DFT results

1. Mg3Al3Sb3SO2 (Cm), on the lattice of Cd3Al3Sb3SO2: r2SCAN-L computed smallest direct gap 0.236 eV
2. MgHg$_3$O$_4$ (P$\bar{4}$m2): GGA-PBEsol lowest zone-center optical phonon frequency (negative if imaginary) -27.97 1/cm
3. RaSrPd$_2$O$_6$ (P3m1): r2SCAN meta-GGA computed bandgap 1.8 eV
4. Na$_2$Ga$_2$TeSe$_3$ (C2): AM05 average electron effective mass 0.21 mₑ
5. Pd$_3$CuGa$_2$ (P4/mmm): GGA-PBEsol bulk resistivity × MFP, c direction 18.70 10⁻¹⁶ Ω m²
6. VMo (P4/nmm), m/n superlattice, m = 2, n = 2: HSE06 hybrid DFT DOS near E$_F$ (about ±0.4 eV) 0.686 states/eV per atom
7. YGe$_2$NbO$_8$ (I$\bar{4}$m2): DFT-LDA average electron effective mass 1.81 mₑ
8. Al2GaInP3As (Cm, monoclinic): r2SCAN+D4 (remark: doubtful: it includes the strain energy of another functional's geometry) mixing enthalpy with respect to Fmm2 In$_2$Al$_2$P$_3$As and Fmm2 Ga$_2$Al$_2$P$_3$As -0.499 meV per atom